| formula | system | theory | remark | result |
|---|---|---|---|---|
| otherwise H-saturated Si(111) surface | band of the Si-P stretch of PH2 bonded to Si (mixed with the motion of the slab's own bonds; one mode per cell) at the reacting site after the step PH3(g) → PH2* + H* (at two neighbouring top atoms (bare Si and bare Si)), A_cell = 1.2 nm² | PBEsol | the product may have lower forms | harmonic wavenumber 452 cm-1 |
| a-SiO2 surface at a coverage of 4.1 OH/nm² | band of the symmetric Si-Cl stretch of Cl bonded to Si (mixed with the motion of the slab's own bonds; skeletal bend at Si bonded to three Cl and O; one mode per cell) at the reacting site before the step O-H* + O-SiCl3* → (O)2SiCl2* + HCl (earlier: SiCl4 binds at O-H and loses Cl as HCl), A_cell = 1.5 nm² | r²SCAN+rVV10 | such values missed their lab check in r2SCAN+rVV10; one small patch, and a learned potential made the glass; less sure, as it couples to atoms that were held | harmonic wavenumber 458 cm-1; harmonic wavenumber with D in place of H 457 cm-1 |
| β-Si3N4(0001) with 6.0 NH2 and 6.0 NH per nm² | band of the Si-N stretch of NH2 bonded to Si (mixed with the motion of the slab's own bonds; one mode per cell) at the reacting site after the step N-H* + SiMe2(NMe2)2 → N-SiMe(NMe2)2* + CH4, 1.5 nm² cell | r²SCAN+rVV10 | such values missed their lab check in r2SCAN+rVV10; the product may have lower forms | harmonic wavenumber 849 cm-1; harmonic wavenumber with D in place of H 812 cm-1 |